First-principles data

Within DFT-r2SCAN, Ca₄HfAs₄ in #9 is found to have a magnetization M of 0.00 Bohr magnetons per atom.